Computed values

According to PBE, AlYO3 (P3m1) (+2% biaxial strain in the (0001) plane) has a strain energy per atom of 8.370 meV/atom and an average in-plane normal stress (+ tensile, − compressive) of 5.236 GPa.

According to PET-MAD-S 1.6 (machine-learned potential), a freestanding sheet of NbS₈W₃ (-1.2% uniaxial strain along the shortest lattice vector) has a strain energy per atom of 1.362 meV/atom and a uniaxial stress (tension positive) of -1.343 N/m.

According to SevenNet-0 (machine-learned potential), CdMg₂Se₄Zn (P4/mmm, tetragonal) (biaxial ε∥ = -0.75%, (110) plane) has a strain energy per atom of 0.881 meV/atom and an average in-plane normal stress (+ tensile, − compressive) of -0.883 GPa.

At the SevenNet-0 (machine-learned potential) level, EuPbSeTe (R3m, rhombohedral) (biaxial ε∥ = +0.75%, (0001) plane) shows a strain energy per atom of 0.618 meV/atom and an average in-plane normal stress (+ tensile, − compressive) of 0.403 GPa.

At the PBE level, NbO₁₀Ta₂V (Pm, monoclinic) (biaxial ε∥ = -1.6%, (001) plane) shows a strain energy per atom of 5.708 meV/atom and an average in-plane normal stress (+ tensile, − compressive) of -4.076 GPa.

According to PET-MAD-S 1.6 (machine-learned potential), hexagonal La2O3 (P-3m1) (-3% biaxial strain in the (0001) plane) has a strain energy per atom of 23.84 meV/atom and an average in-plane normal stress (+ tensile, − compressive) of -8.088 GPa.

At the SevenNet-0 (machine-learned potential) level, CN₂Ti₂Zr (I4/mmm, tetragonal) (biaxial ε∥ = -4.5%, (110) plane) shows a strain energy per atom of 102.9 meV/atom and an average in-plane normal stress (+ tensile, − compressive) of -37.02 GPa.

According to MACE-MPA-0 (machine-learned potential), ε-Ag₂O₁₁V₄ (uniaxial [001] strain of -1.5%) has a strain energy per atom of 0.602 meV/atom and a σ (uniaxial, tension positive) of -1.063 GPa.